First-principles data

Q: What does DFT-r2SCAN give for CuNa2As in Cmcm, orthorhombic (T = 300 K)?
A: The frequency below which heat is carried (50%) is 52 cm-1 and the frequency below which heat is carried (90%) is 136 cm-1.

Task: estimate the DFT-r2SCAN result for MgZnCo4S8 in F-43m.
Answer: electronic permittivity 11.3, ionic permittivity 1.06, refractive index 3.37, birefringence 0.000, reflectance below the gap 0.294 and electronic polarisability 41.9 Å³ per formula unit